Calculated properties

Formula & Case & Functional & Remark & ⟨ICOHP⟩ of intact C–Si back bonds, before modification, surface C sites taking up 1 added S [eV] & Mean ICOHP per intact C–Si back bond in the modified surface, surface C carrying 1 added S [eV] \\
\hline
4H-SiC(11-20), clean before adsorbing 7.5 S nm⁻² & 1.07 nm² supercell & r2SCAN+rVV10 & from a provisional projection & -8.61 & -6.60 \\